Compound  Space group  Case  Functional  Result
Hf4NiSi  I422  neutral Si vacancy, 24-site supercell  r2SCAN  average nearest-neighbor outward relaxation at the defect site -0.019 Å; maximum host-atom displacement 0.156 Å
BaCd2(110)  Imma  film thickness 8.8 Å  PET-MAD-S 1.6 (machine-learned potential)  surface energy σ 0.6 J/m^2